Within PBEsol, NbTa3 (P2/m) is found to have a volume per atom of 17.6 Å^3/atom.